First-principles data

[HSE06 on r2SCAN geometries] a-In–Ga–Zn–O with cation ratio In:Ga:Zn = 3:1:1, O atom (bonded to 2 In, 1 Ga and 1 Zn; 3.56 Å from the defect) at an O vacancy with one H 2.8 Å away (charge -1; as H on metal; the missing O was bonded to 3 In; the metals nearest to the vacant site are In at 1.6 Å, In at 1.8 Å, In at 2.3 Å, In at 3.2 Å and Ga at 3.6 Å) (remark: such values missed their lab check; a learned potential made the glass; it may ionize in a larger cell; metals trap two of the electrons, and in HSE06 such forms are almost never as stable as charge +1; the sign means little, as η is near 1): ¹⁷O quadrupolar coupling constant C_Q = 2.95 MHz
[LAK on r2SCAN geometries] a-In-Ga-O (cation ratio In:Ga = 1:2), O atom (bonded to 1 In and 2 Ga; 3.40 Å from the defect) at an O vacancy holding two H (charge +2; as one H on metal and a hydroxyl; the missing O was bonded to 3 Ga; nearest metals Ga at 1.8 Å, Ga at 2.3 Å, Ga at 2.7 Å, Ga at 3.0 Å and Ga at 3.0 Å) (remark: such values missed their lab check; a learned potential made the glass): ¹⁷O quadrupolar coupling constant C_Q = 5.05 MHz
[LAK on r2SCAN geometries] a-In–Ga–Zn–O with cation ratio In:Ga:Zn = 1:3:6, O atom (bonded to 4 Zn; 2.49 Å from the defect) at an O vacancy with one H 2.5 Å away (charge -1; as H on metal; the missing O was bonded to 1 Ga and 2 Zn; the metals nearest to the vacant site are Zn at 1.3 Å, Ga at 1.7 Å, Ga at 2.8 Å, Zn at 2.9 Å and Zn at 3.4 Å) (remark: such values missed their lab check; a learned potential made the glass; metals trap two of the electrons, and in HSE06 such forms are almost never as stable as charge +1): ¹⁷O quadrupolar coupling constant C_Q = 2.04 MHz
[LAK on r2SCAN geometries] amorphous Ga-Zn oxide (Ga:Zn = 1:5), O atom (bonded to 1 Ga and 3 Zn; 3.01 Å from the defect) at an O vacancy (charge +2; the missing O was bonded to 1 Ga and 2 Zn; nearest metals Zn at 2.2 Å, Zn at 2.3 Å, Ga at 2.7 Å, Ga at 3.1 Å and Zn at 3.3 Å) (remark: such values missed their lab check; a learned potential made the glass; includes a lasting rearrangement of the glass): ¹⁷O quadrupolar coupling constant C_Q = -1.73 MHz
[HSE06 on r2SCAN geometries] InGaZnO4 (amorphous), O atom (bonded to 2 Ga and 1 Zn; 3.25 Å from the defect) at an O vacancy with one H 2.2 Å away (charge -1; as H on metal; the missing O was bonded to 1 Ga and 2 Zn; the metals nearest to the vacant site are Zn at 1.6 Å, Ga at 1.7 Å, Zn at 1.7 Å, Zn at 2.7 Å and Zn at 3.3 Å) (remark: such values missed their lab check; a learned potential made the glass; it may ionize in a larger cell; metals trap two of the electrons, and in HSE06 such forms are almost never as stable as charge +1): ¹⁷O quadrupolar coupling constant C_Q = 4.91 MHz
[LAK on r2SCAN geometries] a-In-Ga-O (cation ratio In:Ga = 2:1), O atom (bonded to 2 In and 2 Ga; 3.05 Å from the defect) at interstitial H (charge -1; as H on metal; nearest metals Ga at 1.7 Å, In at 1.9 Å, In at 2.9 Å, In at 3.2 Å and Ga at 3.6 Å) (remark: such values missed their lab check; a learned potential made the glass; usually not the lowest form at this charge): ¹⁷O quadrupolar coupling constant C_Q = -1.73 MHz
[LAK on r2SCAN geometries] a-In–Ga–Zn–O with cation ratio In:Ga:Zn = 2:3:1, O atom (bonded to 2 In and 1 Ga; 3.29 Å from the defect) at an O vacancy (charge 0; the missing O was bonded to 1 In and 2 Ga; nearest metals Ga at 1.6 Å, In at 1.7 Å, Ga at 2.8 Å, Ga at 3.2 Å and Ga at 3.6 Å) (remark: such values missed their lab check; a learned potential made the glass; includes a lasting rearrangement of the glass): ¹⁷O quadrupolar coupling constant C_Q = 4.34 MHz
[HSE06 on r2SCAN geometries] a-Ga-Zn-O (cation ratio Ga:Zn = 1:2), O atom (bonded to 3 Ga; to 2 Ga and 1 Zn without the defect; 2.44 Å from the defect) at an O vacancy (charge +2; the missing O was bonded to 1 Ga and 2 Zn; nearest metals Zn at 1.9 Å, Ga at 2.2 Å, Zn at 2.6 Å, Ga at 3.2 Å and Ga at 3.9 Å) (remark: such values missed their lab check; a learned potential made the glass; includes a lasting rearrangement of the glass): ¹⁷O quadrupolar coupling constant C_Q = 5.51 MHz
[HSE06 on r2SCAN geometries] a-In-Zn-O (cation ratio In:Zn = 2:1), O atom (bonded to 2 In and 2 Zn at 1.89 to 2.21 Å), pristine, quenched model 6 (remark: such values missed their lab check; a learned potential made the glass): ¹⁷O quadrupolar coupling constant C_Q = 2.74 MHz
[HSE06 on r2SCAN geometries] Ga2O3 (amorphous), O atom (bonded to 3 Ga; 3.70 Å from the defect) at interstitial H (charge -1; as H on metal; nearest metals Ga at 1.5 Å, Ga at 2.6 Å, Ga at 2.6 Å, Ga at 2.7 Å and Ga at 3.4 Å) (remark: such values missed their lab check; a learned potential made the glass; usually not the lowest form at this charge): ¹⁷O quadrupolar coupling constant C_Q = 4.68 MHz
[r2SCAN] amorphous In-Ga oxide (In:Ga = 3:1), O atom (bonded to 2 In and 1 Ga; to 3 In and 1 Ga without the defect; 3.07 Å from the defect) at an O vacancy with one H 3.7 Å away (charge -1; as H on metal; the missing O was bonded to 2 In and 1 Ga; the metals nearest to the vacant site are In at 2.0 Å, In at 2.0 Å, In at 3.4 Å, In at 3.4 Å and In at 3.5 Å) (remark: such values missed their lab check; a learned potential made the glass; metals trap two of the electrons, and in HSE06 such forms are almost never as stable as charge +1): ¹⁷O quadrupolar coupling constant C_Q = 4.12 MHz, quadrupolar asymmetry = 0.47
[HSE06 on r2SCAN geometries] amorphous In-Zn oxide (In:Zn = 5:1), O atom (bonded to 3 In and 1 Zn at 2.00 to 2.27 Å), defect-free, quenched sample 4 (remark: such values missed their lab check; a learned potential made the glass): ¹⁷O quadrupolar coupling constant C_Q = 3.53 MHz
[r2SCAN] a-In-Zn-O (cation ratio In:Zn = 1:3), O atom (bonded to 1 In and 3 Zn; 3.74 Å from the defect) at an O vacancy (charge +2; the missing O was bonded to 2 In and 1 Zn; nearest metals In at 2.4 Å, In at 2.4 Å, Zn at 2.7 Å, Zn at 3.0 Å and Zn at 3.4 Å) (remark: such values missed their lab check; a learned potential made the glass): ¹⁷O quadrupolar coupling constant C_Q = 2.72 MHz, quadrupolar asymmetry = 0.70
[LAK on r2SCAN geometries] a-In–Ga–Zn–O with cation ratio In:Ga:Zn = 1:2:1, O atom (bonded to 1 In and 2 Ga; to 2 In and 2 Ga without the defect; 2.82 Å from the defect) at an O vacancy (charge 0; the missing O was bonded to 2 Ga and 2 Zn; nearest metals Ga at 1.3 Å, Zn at 1.8 Å, Zn at 2.0 Å, Ga at 2.4 Å and Ga at 3.2 Å) (remark: such values missed their lab check; a learned potential made the glass; includes a lasting rearrangement of the glass): ¹⁷O quadrupolar coupling constant C_Q = -4.25 MHz
[HSE06 on r2SCAN geometries] a-In–Ga–Zn–O with cation ratio In:Ga:Zn = 5:1:3, O atom (bonded to 3 In and 1 Zn at 2.00 to 2.42 Å), pristine, quenched model 6 (remark: such values missed their lab check; a learned potential made the glass): ¹⁷O quadrupolar coupling constant C_Q = 2.68 MHz
[r2SCAN] a-Ga-Zn-O (cation ratio Ga:Zn = 1:1), O atom (bonded to 1 Ga and 2 Zn at 1.81 to 1.93 Å), pristine, quenched model 3 (remark: such values missed their lab check; a learned potential made the glass; the sign means little, as η is near 1): ¹⁷O quadrupolar coupling constant C_Q = 4.76 MHz, quadrupolar asymmetry = 0.98
[LAK on r2SCAN geometries] a-In–Ga–Zn–O with cation ratio In:Ga:Zn = 2:1:1, O atom (bonded to 1 In, 1 Ga and 1 Zn; 2.91 Å from the defect) at an O vacancy with one H 3.1 Å away (charge -1; as H on metal; the missing O was bonded to 1 Ga and 2 Zn; the metals nearest to the vacant site are Zn at 1.6 Å, Ga at 1.6 Å, Zn at 2.2 Å, Zn at 2.6 Å and In at 3.3 Å) (remark: such values missed their lab check; a learned potential made the glass; the structure isn't a minimum in HSE06; it may ionize in a larger cell; metals trap two of the electrons, and in HSE06 such forms are almost never as stable as charge +1): ¹⁷O quadrupolar coupling constant C_Q = 4.08 MHz
[HSE06 on r2SCAN geometries] a-In–Ga–Zn–O with cation ratio In:Ga:Zn = 5:1:6, O atom (bonded to 1 Ga and 3 Zn at 1.86 to 2.11 Å), pristine, quenched model 7 (remark: such values missed their lab check; a learned potential made the glass): ¹⁷O quadrupolar coupling constant C_Q = -2.63 MHz
[HSE06 on r2SCAN geometries] a-Ga-Zn-O (cation ratio Ga:Zn = 5:1), O atom (bonded to 3 Ga; to 2 Ga without the defect; 3.70 Å from the defect) at interstitial H (charge -1; as H on metal; nearest metals Ga at 1.7 Å, Ga at 1.9 Å, Ga at 2.7 Å, Ga at 3.3 Å and Ga at 3.4 Å) (remark: such values missed their lab check; a learned potential made the glass; usually not the lowest form at this charge): ¹⁷O quadrupolar coupling constant C_Q = 6.55 MHz
[HSE06 on r2SCAN geometries] a-In–Ga–Zn–O with cation ratio In:Ga:Zn = 4:1:1, O atom (bonded to 2 In and 2 Ga at 1.89 to 2.61 Å), pristine, quenched model 7 (remark: such values missed their lab check; a learned potential made the glass): ¹⁷O quadrupolar coupling constant C_Q = 4.79 MHz
[LAK on r2SCAN geometries] In2O3 (amorphous), O atom (bonded to 4 In; 2.76 Å from the defect) at an O vacancy holding one H (charge +1; as H on metal; the missing O was bonded to 4 In; nearest metals In at 2.0 Å, In at 2.3 Å, In at 2.4 Å, In at 2.8 Å and In at 4.0 Å) (remark: such values missed their lab check; a learned potential made the glass): ¹⁷O quadrupolar coupling constant C_Q = 4.63 MHz
[r2SCAN] a-In–Ga–Zn–O with cation ratio In:Ga:Zn = 4:2:3, O atom (bonded to 2 In and 1 Ga; 2.53 Å from the defect) at an O vacancy with one H 2.7 Å away (charge -1; as H on metal; the missing O was bonded to 1 In, 1 Ga and 1 Zn; the metals nearest to the vacant site are Zn at 1.8 Å, In at 1.8 Å, In at 2.8 Å, In at 2.9 Å and Ga at 3.1 Å) (remark: such values missed their lab check; a learned potential made the glass; metals trap two of the electrons, and in HSE06 such forms are almost never as stable as charge +1): ¹⁷O quadrupolar coupling constant C_Q = 4.77 MHz, quadrupolar asymmetry = 0.50
[r2SCAN] a-In–Ga–Zn–O with cation ratio In:Ga:Zn = 1:4:1, O atom (bonded to 3 Ga; 2.33 Å from the defect) at interstitial H (charge -1; as H on metal; nearest metals Ga at 1.8 Å, In at 1.9 Å, Ga at 2.2 Å, Ga at 3.2 Å and Ga at 3.3 Å) (remark: such values missed their lab check; a learned potential made the glass; usually not the lowest form at this charge; includes a lasting rearrangement of the glass): ¹⁷O quadrupolar coupling constant C_Q = 5.57 MHz, quadrupolar asymmetry = 0.61
[HSE06 on r2SCAN geometries] a-In–Ga–Zn–O with cation ratio In:Ga:Zn = 2:1:3, O atom (bonded to 1 In and 3 Zn at 1.88 to 2.17 Å), pristine, quenched model 4 (remark: such values missed their lab check; a learned potential made the glass): ¹⁷O quadrupolar coupling constant C_Q = -2.13 MHz